First-principles data

* barium palladium phosphide (BaPdP) in P-6m2, #187: optB88-vdW D(E) averaged from about 0.2 eV below to about 0.2 eV above E$_{F}$ 0.506 states/eV per atom, mean Fermi speed 5.257 10⁵ m/s
* intermetallic MgSc$_{2}$In in Pmmm, #47, (110)-oriented surface, 5.2 Å film: vdW-DF-cx D(E) averaged from about 0.2 eV below to about 0.2 eV above E$_{F}$ 1.584 states/eV per atom
* intermetallic PtAgCu$_{2}$ in P4/mmm, #123: HSE06 D(E) averaged from about 0.2 eV below to about 0.2 eV above E$_{F}$ 0.249 states/eV per atom, mean Fermi speed 11.29 10⁵ m/s
* ordered Hf$_{0.5}$Ti$_{1.5}$Cu in P4mm, #99: r2SCAN D(E) averaged from about 0.2 eV below to about 0.2 eV above E$_{F}$ 0.491 states/eV per atom
* intermetallic Mg$_{2}$Y$_{3}$Ag in P4/mmm, #123, (110)-oriented surface, 7.8 Å film: r2SCAN D(E) averaged from about 0.2 eV below to about 0.2 eV above E$_{F}$ 1.117 states/eV per atom
* yttrium palladium zinc silicide (Y$_{3}$PdZn$_{3}$Si$_{2}$) in P-62m, #189, (10-10)-oriented surface, 5.9 Å film: HLE17 D(E) averaged from about 0.2 eV below to about 0.2 eV above E$_{F}$ 0.561 states/eV per atom
* intermetallic Ta$_{5}$Au in Cmmm, #65, (100)-oriented surface, 5.1 Å film: MS-B86bl D(E) averaged from about 0.2 eV below to about 0.2 eV above E$_{F}$ 1.037 states/eV per atom
* YTi2Co3 in P4/mmm, (110) surface, 6.3 Å film: PBEsol (remark: doubtful) D(E) averaged from about 0.2 eV below to about 0.2 eV above E$_{F}$ 0.979 states/eV per atom
* bismuth selenide (Bi$_{3}$Se$_{4}$) in R-3m, #166, freestanding sheet, 1 layer: r2SCAN+D3(BJ) D(E) averaged from about 0.2 eV below to about 0.2 eV above E$_{F}$ 0.336 states/eV per atom
* CaPdCuGa2 in I-4m2, (100) surface, 4.2 Å film: HSE06 D(E) averaged from about 0.2 eV below to about 0.2 eV above E$_{F}$ 0.452 states/eV per atom
* intermetallic MnNi$_{2}$Ga$_{3}$ in P4/mmm, #123: N12 D(E) averaged from about 0.2 eV below to about 0.2 eV above E$_{F}$ 0.485 states/eV per atom, spin polarization near E$_{F}$ -6.39 %, maximum local spin moment 2.368 μ_B
* intermetallic LaNi$_{4}$In$_{6}$ in I-42m, #121, (001)-oriented surface, 4.7 Å film: HSE06 D(E) averaged from about 0.2 eV below to about 0.2 eV above E$_{F}$ 0.354 states/eV per atom